1. NTi2 in No. 136, platinum dopant on a nitrogen site, chemical potentials bounded by the elemental phases or spontaneous vacancy formation, competing compounds not considered: PBEsol on r2SCAN geometries (remark: not checked against measurements) heat of solution of bulk platinum at the Ti-rich limit 2.49 eV, heat of solution of bulk platinum at the N-rich limit 6.91 eV
2. one vanadium atom on free-standing monolayer 1H-MoS2 with oxygen in place of one sulfur of the upper face, adsorbed state for incidence from below: r2SCAN+rVV10 (remark: this method missed its lab check) z − z_mid, with z_mid the mid-plane of the sheet -2.85 Å
3. the 180° domain wall on (21-30) in wurtzite Al0.583Ga0.417N, an IDB* with a kink every 2½ cells, whose step moves those kinks, one random arrangement of 216 sites: LDA on r2SCAN+rVV10 geometries (remark: not checked against measurements) areal energy density of the domain wall 345 mJ/m²
4. neutral Zn atom interacting with a neutral Zr atom in vacuum, lowest state identified, spin-unrestricted SCF: scalar-relativistic r2SCAN expectation value of the total spin-squared operator S² at r = 1.3 Å 6.03, expectation value of the total spin-squared operator S² at r = 1.4 Å 6.01, expectation value of the total spin-squared operator S² at r = 1.5 Å 6.01, expectation value of the total spin-squared operator S² at r = 1.6 Å 6.01, expectation value of the total spin-squared operator S² at r = 1.8 Å 6.01, expectation value of the total spin-squared operator S² at r = 2 Å 6.01
5. bare α-Al2O3 (0001) substrate, surface Al atom (bonded to 3 O, and to N of the adsorbate; 0.3 Å above the adsorbate-free surface's top heavy atom) beside intact adsorbed aniline, adsorbed at a surface density of 0.73 × 10¹⁴ per cm²: r2SCAN ΔSCF on r2SCAN+rVV10 geometries (remark: its calibration, in a metal, may not carry over) Al 2p3/2 BE (vs. E_vac of the adsorbate-free surface, one-point calibration to experiment) 78.43 eV
6. Fe in place of Ti paired with a vacancy of O at the head-to-tail 90° domain wall on (101) in tetragonal PbTiO3, charge +1, defect at (0.5, 0.5, 0.5) and (0, 0.5, 0.5) of the non-polar parent's cell, one defect per 89 Å² of wall: r2SCAN+rVV10 shortest bond length of Fe at its most favorable position at the domain wall 1.85 Å, AIM charge of Fe (Bader partitioning) at its optimal site at the domain wall 1.80 e, magnetic moment of Fe (at its best place at the wall) 4.01 μB, shortest Fe bond length in the preferred domain 1.82 Å, Bader charge on Fe in the energetically favoured domain 1.79 e, magnetic moment of Fe (in its preferred domain) 4.00 μB
7. Sc vacancy on Al-terminated L12 Al3Sc(110), without reconstruction, thermodynamically most stable termination: RPBE (remark: not checked against measurements) effective formation energy, measured from the perfectly stoichiometric bulk crystal at 300 °C 1.00 eV
8. BrF⁻ formation by electron attachment to gas-phase BrF2 with loss of a neutral fluorine atom: B2GP-PLYP-D3(BJ)//ωB97X-D3(BJ) (remark: not checked against measurements) 0 K thermochemical limit for the reaction -1.10 eV
9. freestanding (112)-oriented tetragonal HfO2 (P42/nmc) thin film with a thickness of 8 cation layers, indices for (a, b, c) = (3.6, 3.6, 5.2) Å, 4 H2O(ads) per 36 Å² on each side: r2SCAN+rVV10 (remark: not checked against measurements; it may have no barrier to the lower form; only metastable) cation interlayer relaxation Δd_1,2 vs. bulk (counted from the surface inward, top and bottom averaged) -8.3 %, cation interlayer relaxation Δd_2,3 vs. bulk (counted from the surface inward, top and bottom averaged) 8.7 %, cation interlayer relaxation Δd_3,4 vs. bulk (counted from the surface inward, top and bottom averaged) -2.5 %, cation interlayer relaxation Δd_4,5 vs. bulk (counted from the surface inward, top and bottom averaged) 3.8 %
10. polar orthorhombic (Pca21) ZrO2 with Dy on 12.5% of the cation sites and compensating vacancies on 3.12% of the O sites, unstressed, one Zr28Dy4O62 special quasi-random structure, single-domain, long axis labelled 1, positive 3 along the polarization relative to the fluorite parent phase: r2SCAN+rVV10 (remark: a more distorted form of the stress-free polar phase is lower) clamped-ion piezoelectric coefficient e33 0.54 C/m2, e33 (internal-strain contribution) -1.64 C/m2, clamped-ion elastic stiffness constant c33 413 GPa
11. IrF adsorbed on C-precovered Ir(111) with 3.9 C atoms per nm², slab area 1.03 × 10⁻¹⁴ cm² per cell: rev-vdW-DF2 (remark: this method missed its lab check on clean surfaces; the search may have missed a lower arrangement of the layer) E_form (ref. Ir(s), HF(g), H2(g)) 0.64 eV, coverage-induced change in adsorption energy from the clean surface (positive if weaker) -0.06 eV
12. clean GaP(110), reaction Be (adatom) + Ga (top layer) → Be (top layer) + Ga (adatom) (an adatom's exchange into the top layer), 1.25 nm² cell: r2SCAN+rVV10 (remark: not checked against measurements) energy change of the reaction -0.76 eV
13. a stack of amorphous HfO2 and amorphous SiO2 between TiN(001) electrodes with 1.7 more O per nm²: HSE (remark: one small model of the interface) number of electrons gained by the electrode per unit interface area from Bader analysis -2.40 per nm²
14. gaseous SnCl(NH2)3: PBE0-D3(BJ) interatomic distance between the central tin atom and the chlorine atom of the ligand 2.356 Å, interatomic distance between the central tin atom and the nitrogen atom of the ligand 2.009 Å, intrinsic atomic orbital (IAO) charge of the central Sn atom 1.51 e, Bader partial charge on the Sn centre 2.14 e
15. carbon dangling bond with three silicon back bonds near the interface between SiO2 and the polar surfaces of 4H-SiC, 0.8 Å into the 4H-SiC from interface 2, the C face, (000-1), of 4H-SiC against SiO2, total charge 0, reaction: C-H + H′2 → C-H′ + HH′: r2SCAN + harmonic transition-state theory (remark: one path at one site in one model; only H's modes are counted, with one too many at the saddle; no tunnelling; the same calculation in HSE06 missed its lab check) H/D KIE for the forward step at 125 °C 0.8, H/D KIE for the forward step at 400 °C 1.0, k_H/k_D for the reverse reaction at 125 °C 0.8, k_H/k_D for the reverse reaction at 400 °C 1.0
16. ordered Sc0.125Al0.875N in No. 8, cobalt interstitial, chemically ordered alloy: r2SCAN with HSE06 band edges (remark: a lower state may be missing; less sure for a partly filled d or f shell; the host's gap may be too narrow) (2+/+) CTL above the VBM 2.15 eV, (2+/+) CTL below the CBM 3.20 eV, (+/0) CTL above the VBM 3.67 eV, (+/0) CTL below the CBM 1.68 eV, (0/-) CTL above the VBM 4.31 eV, (0/-) CTL below the CBM 1.04 eV
17. intermediate in the aqueous cleavage of the Si-F bond of Si(OSiH3)3-F (a cluster model of fluorinated SiO2) by water (helped by HF), 3 further explicit waters, etchant at 1 mol/L, associative path; at this point: adduct: ωB97M-V/SMD//B3LYP-D4 Wiberg bond order between the central Si and the leaving F 0.47, IAO atomic charge at the Si centre 1.90 e, leaving F atom charge (IAO) -0.63 e
18. 2×1-reconstructed clean Si(001) surface at +1.5% biaxial in-plane strain, reaction SiH3CH3(g) → SiH2CH3* + H* (dissociative adsorption) at the two atoms of one dimer (bare Si and bare Si), slab model with a 2.44 nm² lateral cell: r2SCAN+rVV10 (remark: this method missed its lab check on barriers) E_a from the adsorbed state 0.23 eV, transition-state energy relative to the separated reactants -0.35 eV, reverse barrier 2.02 eV
19. first intermediate in the aqueous cleavage of the Si-O bond of Si(OH)F2-OSiH3 (a cluster model of SiO2) by F⁻ with NH4⁺, 3 further explicit waters, etchant at 1 mol/L, its parts already together, associative path; at this point: adduct: B3LYP-D4/C-PCM d(Si–O) for the bond to the leaving group 1.679 Å
20. Si–Si bond oxidation in Si(SiH3)2(OH)-SiH3 (Si cluster model) by aqueous HO2⁻, reactants plus 4 explicit H2O, etchant conc. 1 M, multistep oxidative route: LC-ωPBE-D3(BJ)/SMD//B3LYP-D4 (remark: this method missed its lab check) Gibbs free energy of the reactant complex relative to the separated reactants at 25 °C -12.3 kJ/mol, ΔG_TS1 relative to the sum of the isolated reactants (Si–O bond making, T = 25 °C) 27.7 kJ/mol, Gibbs energy of the addition intermediate at 25 °C measured from the isolated reactants 11.2 kJ/mol, Gibbs energy at 25 °C of the second activated complex (formation of Si–O, scission of Si–Si and O–O, transfer of hydrogen) taking the separated reactants as zero 48.1 kJ/mol, Gibbs free energy change from the separated reactants to the product complex at 25 °C -522.9 kJ/mol
21. nitrogen substituting for oxygen in amorphous InGaZnO4, nearest neighbors of the original O atom: Ga (1.90 Å), Zn (2.13 Å), In (2.18 Å), In (2.25 Å): r²SCAN (remark: a learned potential made the glass; not checked against measurements, and a related check on crystals missed; a single hole may be bound too weakly; one site in one model) (+/0) CTL below the CBM 0.83 eV, (0/-) CTL below the CBM 0.66 eV, (+/0) CTL above the VBM 0.61 eV, (0/-) CTL above the VBM 0.77 eV
22. Ni2Si in Pnma, interstitial Si: GGA-PBEsol (remark: the same calculation in r2SCAN missed its lab check on diffusion in compounds; its lowest form is Si on Ni's site plus Ni interstitial) migration energy along a 0.95 eV, diffusion activation energy Q along the a axis, defect formation plus migration, stoichiometric composition at 300 °C 5.14 eV, E_m (∥ a) from the lowest metastable minimum on the path 0.36 eV, migration energy E_m (∥ b) 0.88 eV, activation energy for diffusion along b (formation + migration), stoichiometric crystal at 300 °C 5.08 eV, saddle-point energy relative to the unreconstructed defect, along b 0.30 eV
23. neutral Be atom interacting with a neutral W atom in vacuum, lowest electronic state found, relative to the separated-atom limit: scalar-relativistic Hartree-Fock (remark: not checked against measurements) interatomic potential at 0.45 Å 653.3 eV, interatomic potential at 0.5 Å 477.9 eV, interatomic potential at 0.6 Å 271.4 eV
24. oxygen interstitial (O_i) in a-In-Ga-Zn-O with In:Ga:Zn = 5:1:3, at a site where it rests at charge 0 as a peroxide ion, with O bonded to In at 2.17 Å, In at 2.21 Å, and O bonded to Zn at 2.00 Å, Zn at 2.07 Å, Zn at 2.19 Å: HISS (remark: a learned potential made the glass; not checked against measurements, and a related check on crystals missed; a single hole may be bound too weakly; one site in one model) defect correlation energy U_eff -0.26 eV